Calculated properties

formula	space group	case	theory	volume [Å3/atom]
Li2TiWO6	R3, rhombohedral	-1.5% uniaxial deformation along [0001]	PET-OMAD-S (machine-learned potential)	10